compound, symmetry, case, functional, remark, result
L11 PtCu, R-3m, "Pd substituting for Pt, 1 in 16", DFT-PBEsol, -, D(E) averaged from about 0.4 eV below to about 0.4 eV above E_F 0.500 states/eV per atom
CdHgZn2Se2S2, Pm, "Bi substituting for Hg, 1 in 4", DFT-PBEsol, doubtful, ΔE_sub 1.16 eV
IrMn3, P63/mmc, "(0001)-oriented surface, 4.0-Å-thick slab", DFT-PBE, doubtful, D(E) averaged from about 0.2 eV below to about 0.2 eV above E_F 1.120 states/eV per atom
Al2Cu, C2/m, "(001) surface, 4.5 Å film", r2SCAN+rVV10, -, work function φ 4.42 eV
Al2Ga2P3As, Pmm2, "neutral Al-on-P antisite defect (site 1 of 2), 32-site supercell, all Δμ = 0 relative to the elemental phases", MACE-MPA-0 (machine-learned potential), -, defect formation energy 2.46 eV
TiKRbCl6, F-43m, "neutral Rb self-interstitial, calculated in a cell of 36 atoms", DFT-PBEsol, -, largest displacement of a host atom 1.494 angstrom
GaAl2PAs2, P3m1, "Si substituting for As (next to 4 Al), 1 in 8", PET-MAD-S 1.6+D3(BJ) (machine-learned potential), -, ΔE_sub 2.18 eV
NbTaO5, Pmc21, -, HSE06@PBE, -, calculated maximum gap around the Fermi energy 4.581 eV; calculated HOMO-LUMO gap 4.581 eV